α-As2Te3 (C2/m), interstitial C; DD-RSH-CAM (remark: this charge state isn't settled); r_min(C–As), charge state q = -2: 1.95 Å